{"compound": "As on Ga's site with added H near the interface of Al2O3 on As-terminated In0.5Ga0.5As(001)", "system": "2.3 Å into the In0.5Ga0.5As from interface 1, the upper As-terminated (001) face of In0.5Ga0.5As against Al2O3", "method": "DFT-r2SCAN", "remark": "one site in one model; one charge is only metastable; the same calculation in HSE06 missed its lab check", "(+1/0) charge transition level above the VBM of In₀.₅Ga₀.₅As [eV]": 0.65, "(+1/-1) charge transition level above the VBM of In₀.₅Ga₀.₅As [eV]": 0.48, "(0/-1) charge transition level above the VBM of In₀.₅Ga₀.₅As [eV]": 0.31}